Simulation summary

When monoclinic Tl3KRb2Cl6 (space group C2/m) is calculated with r²SCAN+rVV10, the number of electrons in occupied 6p states per Tl atom is 0.7, the number of electrons in occupied 3p states per Cl atom is 5.6 and the normalized first moment of the occupied Cl 3p projected density of states about the VBM is -1.39 eV. We ran r2SCAN on orthorhombic In3Ni4Y2 (space group Cmce) and found that its CIE 1976 lightness is 76, its CIELAB a* (+ red, − green) is 3, its CIE 1976 b* coordinate is 1 and its CIELAB chroma is 3.